Within r2SCAN+rVV10, the band of the O-H stretch of hydrogen-bonded OH bonded to Si (one mode per cell) at the reacting site after the step O-SiMe3* + MoO2Cl2 → O-MoO2Cl* + SiMe3Cl (earlier: SiMe3(NMe2) binds at O-H and loses NMe2 as HNMe2) on hydroxylated (101) face of α-cristobalite SiO2 with 4.9 OH nm⁻² present as single silanols (computational cell 1.6 nm² in area) (remark: not checked against measurements; the product may have lower forms) is found to have an I_IR per cell (E ⊥ surface) of 140 km/mol.